elementary step SiH2I2* → SiHI2* + H* on tetragonal MoSi2(112) (Si termination) with (CH3)3CN pre-adsorbed at 2.4 per nm², supercell area of 1.65 nm² / harmonic transition-state theory on RPBE//rev-vdW-DF2 (remark: the barrier may be too low, as DFT didn't follow the whole path) / log10 kb (s⁻¹ per site, unit coverages) at 300 °C: 6.9 / log10 of the reactive sticking coefficient at 300 °C, neglecting site blocking by the layer: -13.4
decomposition of HCOOH* to HCOO* + H* on the (10-15) surface of ruthenium precovered with ethylbenzene at 1.8 molecules per square nanometer, 1.69 nm² cell, PhEt: ethylbenzene / harmonic transition-state theory on RPBE//rev-vdW-DF2 / log10 kb (s⁻¹ per site, unit coverages) at 300 °C: -6.7
dissociation of adsorbed CH3N(CH2)CH2CH(CH3)O into adsorbed CH3NCH2CH(CH3)O and CH2 on the (101) surface of θ-CuAl2, Al/Cu-terminated / harmonic transition-state theory on RPBE//rev-vdW-DF2 / log10 kb (s⁻¹ per site, unit coverages) at 300 °C: 0.3
H2O* + F* → HF* + OH* on Rh(100) / harmonic transition-state theory on rev-vdW-DF2 (remark: this method missed its lab check on barriers; no saddle was found on the path) / log10 kb (s⁻¹ per site, unit coverages) at 300 °C: 13.1
cleavage of SiH2I2* into SiHI2* + H* on a NbSi2(10-12) slab terminated by Si and pre-covered by 3.9 N(CH3)2 per nm², supercell area of 1.53 nm² / harmonic transition-state theory on r2SCAN+rVV10//rev-vdW-DF2 (remark: the same calculation in rev-vdW-DF2 missed its lab check on clean surfaces' barriers; the surface itself rearranges; a bond is so stretched that an adsorbate may be little more than its pieces; the layer rearranges into a higher form than its reference, and a lower one may exist; an adsorbed state may be short-lived; only an estimate, as no saddle converged) / log10 kb (s⁻¹ per site, unit coverages) at 300 °C: 3.0
dissociation of adsorbed Mo(NH2)(CO)4 into adsorbed Mo(NH)(CO)4 and H on Mo/N-terminated β-Mo2N(001) / harmonic transition-state theory on r2SCAN+rVV10//rev-vdW-DF2 (remark: the same calculation in rev-vdW-DF2 missed its lab check on barriers; the barrier may be far too high, as the path may not begin at the reactant's lowest pose) / log10 kb (s⁻¹ per site, unit coverages) at 300 °C: 1.6
cleavage of SiH2I2* into SiHI2* and H* on the (100) face of Co/Si-terminated CoSi predosed with 2.6 acac per square nanometre, 1.56 nm² cell, acac: acetylacetonate / harmonic transition-state theory on r2SCAN+rVV10//rev-vdW-DF2 (remark: the same calculation in rev-vdW-DF2 missed its lab check on clean surfaces' barriers; the slab's lower magnetic state isn't used) / log10 kb (s⁻¹ per site, unit coverages) at 300 °C: 9.1 / log10 of the reactive sticking coefficient at 300 °C, neglecting site blocking by the layer: 0.0
the reaction Si2H6* → 2 SiH3* on Mo(110) precovered with 7.1 F per nm², 1.12 nm² cell / harmonic transition-state theory on rev-vdW-DF2 (remark: this method missed its lab check on clean surfaces' barriers; the layer rearranges into a higher form than its reference, and a lower one may exist; an adsorbed state may be short-lived; no saddle, and the path may rise further) / log10 kb (s⁻¹ per site, unit coverages) at 300 °C: 12.1
the reaction Co(CH3C(CH2)CH3)(tmeda)Cl* → Co(tmeda)Cl* + CH3C(CH2)CH3* on Al/Co-terminated CoAl(110), tmeda: tetramethylethylenediamine / harmonic transition-state theory on RPBE//rev-vdW-DF2 / log10 kb (s⁻¹ per site, unit coverages) at 300 °C: 1.1
reaction CH3* → CH2* + H* on Al-terminated Al3Ti(110) precovered with 8.6 CH3 per nm², supercell area of 1.4 nm² / harmonic transition-state theory on rev-vdW-DF2 (remark: this method missed its lab check on clean surfaces' barriers; the surface itself rearranges; the layer rearranges into a lower form than its reference; an adsorbed state may be short-lived; the layer has a lower arrangement that the search missed; the layer is metastable; only an estimate, as no saddle converged; may be too fast, as any rise to the separated fragments isn't counted) / log10 kb (s⁻¹ per site, unit coverages) at 300 °C: 3.2
the reaction Ni(tmeda)(C2H5)Cl* + H* → Ni(tmeda)Cl* + C2H6* on Al-terminated NiAl(100), tmeda: tetramethylethylenediamine / harmonic transition-state theory on RPBE//rev-vdW-DF2 (remark: an earlier saddle may be higher) / log10 kb (s⁻¹ per site, unit coverages) at 300 °C: -8.3
RuCl2* → RuCl* + Cl* on a RuSi(110) slab (CsCl type, Ru/Si-terminated) with a preadsorbed Si coverage of 14.4 nm⁻², supercell area of 0.97 nm² / harmonic transition-state theory on r2SCAN+rVV10//rev-vdW-DF2 (remark: the same calculation in rev-vdW-DF2 missed its lab check on clean surfaces' barriers; an adsorbed state may be short-lived; the surface itself rearranges; the saddle has no imaginary mode on a rigid slab; a lower path, on which other bonds change too, may exist) / log10 kb (s⁻¹ per site, unit coverages) at 300 °C: 1.5
elementary step SiH3CH3* → SiH2CH3* + H* on the Si termination of Mo3Si(110) at 17.7 nm⁻² Mo precoverage, supercell area of 1.35 nm² / harmonic transition-state theory on RPBE//rev-vdW-DF2 (remark: an adsorbed state may be short-lived; no saddle, as the path falls straight to the products; may be too fast, as any rise to the separated fragments isn't counted; a reactant or product has no intact minimum; further bonds break past the saddle) / log10 kb (s⁻¹ per site, unit coverages) at 300 °C: -3.2
elementary step SiH2I2* → SiHI2* + H* on the Si termination of CoSi2(111) at 6.3 nm⁻² I precoverage, supercell area of 1.12 nm² / harmonic transition-state theory on rev-vdW-DF2 (remark: this method missed its lab check on clean surfaces' barriers; the layer rearranges into a lower form than its reference; the layer has a lower arrangement that the search missed) / log10 kb (s⁻¹ per site, unit coverages) at 300 °C: 5.7
HCHO* dissociation to CH2* and O* on the Ir(111) surface at a Cp precoverage of 1.9 nm⁻², supercell area of 1.61 nm² / harmonic transition-state theory on optB88-vdW//rev-vdW-DF2 (remark: the same calculation in rev-vdW-DF2 missed its lab check on clean surfaces' barriers; an adsorbed state may be short-lived; the layer has a lower arrangement that the search missed) / log10 kb (s⁻¹ per site, unit coverages) at 300 °C: 3.4
surface reaction CH2CHCH(ads) → CH2CCH(ads) + H(ads) on Al/Rh-terminated RhAl(110) initially covered with Al(CH3) at 5.9 per nm², supercell area of 1.01 nm² / harmonic transition-state theory on RPBE//rev-vdW-DF2 (remark: an adsorbed state may be short-lived; the barrier may be far too high, as the path may not begin at the reactant's lowest pose; the layer rearranges into a higher form than its reference, and a lower one may exist; only an estimate, as no saddle converged) / log10 kb (s⁻¹ per site, unit coverages) at 300 °C: 6.7